Computed values

Compound, Space group, Case, Method, Remark, Result
orthorhombic N2 Ti1 Zr3, Amm2, "neutral N-site vacancy (next to 2 Ti and 4 Zr), 24-atom cell, from the pure elements", RPBE, doubtful: it includes the strain energy of another functional's geometry, defect formation energy 4.1 eV
orthorhombic Al1 Nb1 O4, Cmc21, -, DFT (PBE), -, average volume per atom 12 Å3/atom
RuRh, R-3m, "(11-20) surface, 6.7 Å film", DFT (PBE), -, E_surf 2.8 J/m^2
CsCl-type RuSi, Pm-3m, "(110) surface, 10.4 Å film", DFT (PBE), -, average nearest-neighbour interatomic distance 2.494 Å; film thickness t from the outermost nuclear positions 8.383 Å; minimum distance between any two atoms 2.446 Å